First-principles data

[TASK on r2SCAN+rVV10 geometries] short-circuited ZrN(111)/ZrO2(001)/ZrN(111) capacitor with a polar Pca2_1 film and N-terminated electrodes, 8 cation planes thick, rock-salt ZrN strained to fit the film, single domain, polarization counted from cubic fluorite (remark: the same calculation in HSE06 missed its lab check; the electrode is strained by up to 6.2%; an electrode reconstructed; an interface reacted): electron barrier Φ_e at the interface with negative bound polarization charge = 2.38 eV, electron SBH at the interface on the head side of the polarization vector = 1.62 eV, hole Schottky barrier height with polarization pointing away from the interface = 2.80 eV, φ_Bp at the interface where P points from the film into the electrode = 3.56 eV